Simulation summary

With ωB97M-V/SMD//B3LYP-D4, we obtain for the breaking of the Ga-N bond in a cluster model of GaN, Ga(NH2)2(NH3)-NHGa(NH2)2(NH3), on reaction with HF2⁻ in the aqueous phase (explicit solvation by 3 further H2O, 1 mol dm⁻³ etchant, mechanism in which the metal first coordinates the new ligand) (remark: this method missed its lab check; the change with temperature is unreliable; the metal has fewer neighbors than in many solids, so may react far more easily than its film; the metal may hold too few waters; ωB97M-V's barriers on metals are below measured ones; forms with a further bridge, which can be much lower, were left out) a maximum Gibbs energy rise from the reactants or any minimum to a later transition state at 80 °C of 52.6 kJ mol⁻¹ and a log10 of the Eyring rate constant per bond (s⁻¹) at 80 °C and 1 M etchant of 5.1. Calculations on the cleavage of the Si–Si bond in the Si cluster model SiH(SiH3)2-SiH3 by aqueous OH⁻ (associative attack at 1 molar etchant, with 6 more water molecules included explicitly) with ωB97M-V/SMD//B3LYP-D4 (remark: this method missed its lab check; the change with temperature is unreliable) yield a maximum Gibbs energy rise from the reactants or any minimum to a later transition state at 80 °C of 68.8 kJ mol⁻¹ and a log10 of the Eyring rate constant per bond (s⁻¹) at 80 °C and 1 M etchant of 2.7. Calculations on the breaking of the Si-N bond by NH2O⁻(aq) in SiN_x modeled as the cluster SiF3-N(SiH3)2 (associative attack at 1 molar etchant, with 3 more water molecules included explicitly) with ωB97M-V/SMD//B3LYP-D4 (remark: this method missed its lab check; the change with temperature is unreliable; ωB97M-V's Si-N barriers are far below those from measured etch rates) yield a maximum Gibbs energy rise from the reactants or any minimum to a later transition state at 80 °C of 42.6 kJ mol⁻¹ and a log10 of the Eyring rate constant per bond (s⁻¹) at 80 °C and 1 M etchant of 6.6. With ωB97M-V/SMD//B3LYP-D4, we obtain for the aqueous cleavage of the Si-O bond of Si(OSiH3)(CH3)2-OSiH3 (a cluster model of a low-k organosilicate) by HF with HCl (3 further explicit waters, etchant at 1 mol/L, its parts already together, associative path) (remark: this method missed its lab check; the change with temperature is unreliable) a maximum Gibbs energy rise from the reactants or any minimum to a later transition state at 80 °C of 87.1 kJ mol⁻¹ and a log10 of the per-bond transition state theory rate in s⁻¹ at 80 °C with 1 M preformed etchant complex of 0.0. Calculations on the aqueous cleavage of the Si-O bond of Si-OH at a corner of the cage Si4O6, whose other corners bear H (a cluster model of SiO2) by acid hydrolysis with H3O⁺ (3 further explicit waters, etchant at 1 mol/L, associative path) with ωB97M-V/SMD//B3LYP-D4 (remark: this method missed its lab check; the change with temperature is unreliable; probably too high, as the hydronium must stay beside the bond) yield a maximum Gibbs energy rise from the reactants or any minimum to a later transition state at 80 °C of 85.8 kJ mol⁻¹, a log10 of the Eyring rate constant per bond (s⁻¹) at 80 °C and 1 M etchant of 0.2, a maximum Gibbs energy rise from the reactants or any minimum to a later transition state at 160 °C of 102.4 kJ mol⁻¹ and a log10 of the Eyring rate constant per bond (s⁻¹) at 160 °C and 1 M etchant of 0.6. Calculations on Hf–N bond cleavage in HfF3-NHHf(OH)3 (a cluster model of an oxidized hafnium nitride surface) by HF2⁻ in aqueous solution (explicit solvation by 3 further H2O, 1 mol dm⁻³ etchant, mechanism in which the metal first coordinates the new ligand) with ωB97M-V/SMD//B3LYP-D4 (remark: this method missed its lab check; the change with temperature is unreliable; the metal has fewer neighbors than in many solids, so may react far more easily than its film; the metal may hold too few waters; ωB97M-V's barriers on metals are below measured ones; forms with a further bridge, which can be much lower, were left out) yield a maximum Gibbs energy rise from the reactants or any minimum to a later transition state at 80 °C of 66.2 kJ mol⁻¹ and a log10 of the Eyring rate constant per bond (s⁻¹) at 80 °C and 1 M etchant of 3.1. With ωB97M-V/SMD//B3LYP-D4, we obtain for the aqueous cleavage of the Si-N bond of SiCl(OH)2-NHSiH3 (a cluster model of nitride with leftover Cl) by two HF (3 more waters included explicitly, 1 mol dm⁻³ etchant with its components already associated, proceeds associatively) (remark: this method missed its lab check; the change with temperature is unreliable; ωB97M-V's Si-N barriers are far below those from measured etch rates) a maximum Gibbs energy rise from the reactants or any minimum to a later transition state at 80 °C of 59.9 kJ mol⁻¹ and a log10 of the per-bond transition state theory rate in s⁻¹ at 80 °C with 1 M preformed etchant complex of 4.0. With ωB97M-V/SMD//B3LYP-D4, we obtain for the aqueous cleavage of the Ti-N bond of Ti(OOH)(OH)2-NHTi(OH)3 (a cluster model of titanium nitride in peroxide) by HF with H3O⁺ (3 further explicit waters, etchant at 1 mol/L, its parts already together, a path on which the metal first binds the new group) (remark: this method missed its lab check; the change with temperature is unreliable; the metal has fewer neighbors than in many solids, so may react far more easily than its film; the metal may hold too few waters; ωB97M-V's barriers on metals are below measured ones; forms with a further bridge, which can be much lower, were left out) a maximum Gibbs energy rise from the reactants or any minimum to a later transition state at 80 °C of 31.7 kJ mol⁻¹ and a log10 of the per-bond transition state theory rate in s⁻¹ at 80 °C with 1 M preformed etchant complex of 8.2. Calculations on Ga–As bond cleavage in Ga(OH)2(H2O)-AsH2 (a cluster model of GaAs) by HF in aqueous solution (explicit solvation by 4 further H2O, 1 mol dm⁻³ etchant, mechanism in which the metal first coordinates the new ligand) with ωB97M-V/SMD//B3LYP-D4 (remark: this method missed its lab check; the change with temperature is unreliable; the metal has fewer neighbors than in many solids, so may react far more easily than its film; the metal may hold too few waters; ωB97M-V's barriers on metals are below measured ones) yield a maximum Gibbs energy rise from the reactants or any minimum to a later transition state at 80 °C of 82.5 kJ mol⁻¹ and a log10 of the Eyring rate constant per bond (s⁻¹) at 80 °C and 1 M etchant of 0.7. With ωB97M-V/SMD//B3LYP-D4, we obtain for the acid hydrolysis of the Si–Br bond in Si(SiH3)3–Br (a cluster model of halogen-etched silicon) by H3O⁺ in aqueous solution (associative attack at 1 molar etchant, with 6 more water molecules included explicitly) (remark: this method missed its lab check; the change with temperature is unreliable; probably too high, as the hydronium must stay beside the bond) a maximum Gibbs energy rise from the reactants or any minimum to a later transition state at 80 °C of 48.3 kJ mol⁻¹, a log10 of the Eyring rate constant per bond (s⁻¹) at 80 °C and 1 M etchant of 5.7, a maximum Gibbs energy rise from the reactants or any minimum to a later transition state at 160 °C of 65.2 kJ mol⁻¹ and a log10 of the Eyring rate constant per bond (s⁻¹) at 160 °C and 1 M etchant of 5.1. Calculations on the aqueous cleavage of the Si-O bond of Si(OH)3-OB(OH)3⁻ (a cluster model of borosilicate glass) by two HF (3 further explicit waters, etchant at 1 mol/L, its parts already together, associative path) with ωB97M-V/SMD//B3LYP-D4 (remark: this method missed its lab check; the change with temperature is unreliable) yield a maximum Gibbs energy rise from the reactants or any minimum to a later transition state at 80 °C of 56.8 kJ mol⁻¹ and a log10 of the per-bond transition state theory rate in s⁻¹ at 80 °C with 1 M preformed etchant complex of 4.5. With ωB97M-V/SMD//B3LYP-D4, we obtain for the aqueous cleavage of the Si-H bond of Si(OSiH3)(SiH3)2-H (a cluster model of silicon's native oxide) by HF2⁻ with NH4⁺ (3 further explicit waters, etchant at 1 mol/L, its parts already together, associative path) (remark: this method missed its lab check; the change with temperature is unreliable) a maximum Gibbs energy rise from the reactants or any minimum to a later transition state at 80 °C of 73.9 kJ mol⁻¹ and a log10 of the per-bond transition state theory rate in s⁻¹ at 80 °C with 1 M preformed etchant complex of 1.9. With ωB97M-V/SMD//B3LYP-D4, we obtain for the aqueous cleavage of the Si-O bond of Si(CH=CH2)(CH3)2-OSiH3 (a cluster model of a silylated oxide or low-k film) by HF with H3O⁺ (3 extra explicit H2O, [preassociated etchant] = 1 M, direct route, no adduct) (remark: this method missed its lab check; the change with temperature is unreliable) a maximum Gibbs energy rise from the reactants or any minimum to a later transition state at 80 °C of 89.5 kJ mol⁻¹ and a log10 of the per-bond transition state theory rate in s⁻¹ at 80 °C with 1 M preformed etchant complex of -0.4. With ωB97M-V/SMD//B3LYP-D4, we obtain for the aqueous cleavage of the Zr-N bond of ZrF3-NHZr(OH)3 (a cluster model of the oxidised surface of a nitride of Zr) by H2O2 (keeping its O-O bond) (3 further explicit waters, etchant at 1 mol/L, a path on which the metal first binds the new group) (remark: this method missed its lab check; the change with temperature is unreliable; the metal has fewer neighbors than in many solids, so may react far more easily than its film; the metal may hold too few waters; ωB97M-V's barriers on metals are below measured ones; forms with a further bridge, which can be much lower, were left out) a maximum Gibbs energy rise from the reactants or any minimum to a later transition state at 80 °C of 69.2 kJ mol⁻¹ and a log10 of the Eyring rate constant per bond (s⁻¹) at 80 °C and 1 M etchant of 2.6. With ωB97M-V/SMD//B3LYP-D4, we obtain for the aqueous cleavage of the Si-N bond of Si(OSiH3)3-NHSiH3 (a cluster model of silicon oxynitride) by HF with HCl (3 further explicit waters, etchant at 1 mol/L, its parts already together, associative path) (remark: this method missed its lab check; the change with temperature is unreliable; ωB97M-V's Si-N barriers are far below those from measured etch rates) a maximum Gibbs energy rise from the reactants or any minimum to a later transition state at 80 °C of 45.0 kJ mol⁻¹ and a log10 of the per-bond transition state theory rate in s⁻¹ at 80 °C with 1 M preformed etchant complex of 6.2. Calculations on HF-mediated Si–N bond cleavage in the Si(OH)3-NHSiH3 cluster model of SiN_x in water (associative attack at 1 molar etchant, with 4 more water molecules included explicitly) with ωB97M-V/SMD//B3LYP-D4 (remark: this method missed its lab check; the change with temperature is unreliable; ωB97M-V's Si-N barriers are far below those from measured etch rates) yield a maximum Gibbs energy rise from the reactants or any minimum to a later transition state at 80 °C of 61.9 kJ mol⁻¹ and a log10 of the Eyring rate constant per bond (s⁻¹) at 80 °C and 1 M etchant of 3.7. With ωB97M-V/SMD//B3LYP-D4, we obtain for the aqueous cleavage of the Si-H bond of SiH-H on an edge of a ten-atom cage cut from silicon and capped with H, as on a (100) face (a cluster model of silicon) by HF with H3O⁺ (3 further explicit waters, etchant at 1 mol/L, its parts already together, direct path with no adduct) (remark: this method missed its lab check; the change with temperature is unreliable) a maximum Gibbs energy rise from the reactants or any minimum to a later transition state at 80 °C of 109.3 kJ mol⁻¹ and a log10 of the per-bond transition state theory rate in s⁻¹ at 80 °C with 1 M preformed etchant complex of -3.3. Calculations on rupture of the silicon–oxygen bond of the low-k organosilicate model compound Si(CH3)(OH)2-OSiH3 by HF in an aqueous medium (without additional explicit water molecules, etchant 1 mol L⁻¹, associative route) with ωB97M-V/SMD//B3LYP-D4 (remark: this method missed its lab check; the change with temperature is unreliable) yield a maximum Gibbs energy rise from the reactants or any minimum to a later transition state at 80 °C of 103.4 kJ mol⁻¹ and a log10 of the Eyring rate constant per bond (s⁻¹) at 80 °C and 1 M etchant of -2.4. Calculations on the Hf-O bond cleavage of the Hf silicate cluster model Hf(OH)3-OSi(OH)3 by acid hydrolysis with H3O⁺ in water (with 3 extra water molecules treated explicitly, 1 mol L⁻¹ etchant, via hydrolysis) with ωB97M-V/SMD//B3LYP-D4 (remark: this method missed its lab check; the change with temperature is unreliable; the metal has fewer neighbors than in many solids, so may react far more easily than its film; the metal may hold too few waters; ωB97M-V's barriers on metals are below measured ones; forms with a further bridge, which can be much lower, were left out) yield a maximum Gibbs energy rise from the reactants or any minimum to a later transition state at 80 °C of 55.7 kJ mol⁻¹, a log10 of the Eyring rate constant per bond (s⁻¹) at 80 °C and 1 M etchant of 4.6, a maximum Gibbs energy rise from the reactants or any minimum to a later transition state at 160 °C of 58.6 kJ mol⁻¹ and a log10 of the Eyring rate constant per bond (s⁻¹) at 160 °C and 1 M etchant of 5.9. Calculations on Si–Si bond cleavage in the SiGe cluster model SiF3-Si(SiH3)(GeH3)2 by OH⁻ in aqueous solution (associative attack at 1 molar etchant, with 3 more water molecules included explicitly) with ωB97M-V/SMD//B3LYP-D4 (remark: this method missed its lab check; the change with temperature is unreliable) yield a maximum Gibbs energy rise from the reactants or any minimum to a later transition state at 80 °C of 50.2 kJ mol⁻¹ and a log10 of the Eyring rate constant per bond (s⁻¹) at 80 °C and 1 M etchant of 5.4. Calculations on neutral-water cleavage of the Si-Si bond in SiF3-SiF3, a cluster model for silicon, in the aqueous phase (associative pathway in pure water, 3 extra explicit H2O) with ωB97M-V/SMD//B3LYP-D4 (remark: this method missed its lab check; the change with temperature is unreliable) yield a maximum Gibbs energy rise from the reactants or any minimum to a later transition state at 80 °C of 49.9 kJ mol⁻¹, a log₁₀(k_TST/s⁻¹) per bond (pure H₂O, 80 °C) of 5.5, a maximum Gibbs energy rise from the reactants or any minimum to a later transition state at 160 °C of 50.6 kJ mol⁻¹ and a log₁₀(k_TST/s⁻¹) per bond (pure H₂O, 160 °C) of 6.9. Calculations on the aqueous cleavage of the Ge-O bond of Ge(OH)3-OSiH3 (a cluster model of SiGe's oxide) by F⁻ (1 further explicit water, etchant at 1 mol/L, associative path) with ωB97M-V/SMD//B3LYP-D4 (remark: this method missed its lab check; the change with temperature is unreliable; with so few waters the barrier may be far off) yield a maximum Gibbs energy rise from the reactants or any minimum to a later transition state at 80 °C of 62.3 kJ mol⁻¹ and a log10 of the Eyring rate constant per bond (s⁻¹) at 80 °C and 1 M etchant of 3.6. Calculations on the breaking of the Si-O bond of Si(NH2)(OH)2-OSiH3 by a pair of HF in water (silicon oxynitride cluster model) (3 more waters included explicitly, 1 mol dm⁻³ etchant with its components already associated, proceeds associatively) with ωB97M-V/SMD//B3LYP-D4 (remark: this method missed its lab check; the change with temperature is unreliable; probably overstates the barrier, as another protonated group would leave first) yield a maximum Gibbs energy rise from the reactants or any minimum to a later transition state at 80 °C of 40.9 kJ mol⁻¹ and a log10 of the per-bond transition state theory rate in s⁻¹ at 80 °C with 1 M preformed etchant complex of 6.8. With ωB97M-V/SMD//B3LYP-D4, we obtain for the aqueous cleavage of the Si-O bond of Si(OH)3-OH by OH⁻ (6 further explicit waters, etchant at 1 mol/L, associative path) (remark: this method missed its lab check; the change with temperature is unreliable) a maximum Gibbs energy rise from the reactants or any minimum to a later transition state at 80 °C of 57.3 kJ mol⁻¹ and a log10 of the Eyring rate constant per bond (s⁻¹) at 80 °C and 1 M etchant of 4.4. With ωB97M-V/SMD//B3LYP-D4, we obtain for cleavage of B-O in B(OH)F-OSi(OH)3 (cluster model for borosilicate glass) by HF2⁻/NH4⁺ in aqueous media (3 more waters included explicitly, 1 mol dm⁻³ etchant with its components already associated, proceeds associatively) (remark: this method missed its lab check; the change with temperature is unreliable; rough, as its top isn't a saddle) an activation free energy at 80 °C (largest rise from the reactants or any earlier minimum, on or off the pathway) of 49.3 kJ mol⁻¹ and a log10 of the per-bond transition state theory rate in s⁻¹ at 80 °C with 1 M preformed etchant complex of 5.6. With ωB97M-V/SMD//B3LYP-D4, we obtain for the breaking of the Ta-O bond in a cluster model of Ta2O5, TaO(OH)2-OTaO(OH)2, on reaction with OH⁻ in the aqueous phase (1 further explicit water, etchant at 1 mol/L, hydrolysis) (remark: this method missed its lab check; the change with temperature is unreliable; the metal has fewer neighbors than in many solids, so may react far more easily than its film; the metal may hold too few waters; with so few waters the barrier may be far off; ωB97M-V's barriers on metals are below measured ones; forms with a further bridge, which can be much lower, were left out) a maximum Gibbs energy rise from the reactants or any minimum to a later transition state at 80 °C of 49.1 kJ mol⁻¹ and a log10 of the Eyring rate constant per bond (s⁻¹) at 80 °C and 1 M etchant of 5.6. With ωB97M-V/SMD//B3LYP-D4, we obtain for the aqueous cleavage of the Ge-O bond of Ge(OGeH3)2(OH)-OGeH3 (a cluster model of GeO2) by HF2⁻ (3 further explicit waters, etchant at 1 mol/L, associative path) (remark: this method missed its lab check; the change with temperature is unreliable) a maximum Gibbs energy rise from the reactants or any minimum to a later transition state at 80 °C of 47.1 kJ mol⁻¹ and a log10 of the Eyring rate constant per bond (s⁻¹) at 80 °C and 1 M etchant of 5.9. Calculations on the acid hydrolysis of the Si–Cl bond in Si(SiH3)3–Cl (a cluster model of halogen-etched silicon) by H3O⁺ in aqueous solution (no added explicit waters, c(etchant) = 1 mol dm⁻³, adduct-free direct pathway) with ωB97M-V/SMD//B3LYP-D4 (remark: this method missed its lab check; the change with temperature is unreliable; with so few waters the barrier may be far off) yield a maximum Gibbs energy rise from the reactants or any minimum to a later transition state at 80 °C of 196.5 kJ mol⁻¹, a log10 of the Eyring rate constant per bond (s⁻¹) at 80 °C and 1 M etchant of -16.2, a maximum Gibbs energy rise from the reactants or any minimum to a later transition state at 160 °C of 205.8 kJ mol⁻¹ and a log10 of the Eyring rate constant per bond (s⁻¹) at 160 °C and 1 M etchant of -11.9. Calculations on the splitting of Si(OH)3-Si(GeH3)3 (a cluster standing in for SiGe) at its Si-Si bond by HF in water (associative attack at 1 molar etchant, with 3 more water molecules included explicitly) with ωB97M-V/SMD//B3LYP-D4 (remark: this method missed its lab check; the change with temperature is unreliable) yield a maximum Gibbs energy rise from the reactants or any minimum to a later transition state at 80 °C of 69.7 kJ mol⁻¹ and a log10 of the Eyring rate constant per bond (s⁻¹) at 80 °C and 1 M etchant of 2.6. Calculations on the aqueous cleavage of the Si-O bond of Si(OH)3-OSi(CH3)3 (a cluster model of a silylated oxide or low-k film) by water (helped by H3PO4) (associative attack at 1 molar etchant, with 3 more water molecules included explicitly) with ωB97M-V/SMD//B3LYP-D4 (remark: this method missed its lab check; the change with temperature is unreliable) yield a maximum Gibbs energy rise from the reactants or any minimum to a later transition state at 80 °C of 93.9 kJ mol⁻¹, a log10 of the Eyring rate constant per bond (s⁻¹) at 80 °C and 1 M etchant of -1.0, a maximum Gibbs energy rise from the reactants or any minimum to a later transition state at 160 °C of 112.7 kJ mol⁻¹ and a log10 of the Eyring rate constant per bond (s⁻¹) at 160 °C and 1 M etchant of -0.6. Calculations on the aqueous cleavage of the Si-N bond of Si(NH2)(OH)2-NHSiH3 (a cluster model of silicon nitride) by HF with HCl (3 further explicit waters, etchant at 1 mol/L, its parts already together, associative path) with ωB97M-V/SMD//B3LYP-D4 (remark: this method missed its lab check; the change with temperature is unreliable; probably overstates the barrier, as another protonated group would leave first; rough, as its top isn't a saddle; ωB97M-V's Si-N barriers are far below those from measured etch rates) yield a maximum Gibbs energy rise from the reactants or any minimum to a later transition state at 80 °C of 24.1 kJ mol⁻¹ and a log10 of the per-bond transition state theory rate in s⁻¹ at 80 °C with 1 M preformed etchant complex of 9.3. With ωB97M-V/SMD//B3LYP-D4, we obtain for the breaking of the Si-O bond in a cluster model of SiO2, SiF3-OSi(OH)F2, on reaction with HF2⁻ in the aqueous phase (associative attack at 1 molar etchant, with 3 more water molecules included explicitly) (remark: this method missed its lab check; the change with temperature is unreliable) an activation free energy at 80 °C (largest rise from the reactants or any earlier minimum, on or off the pathway) of 25.4 kJ mol⁻¹.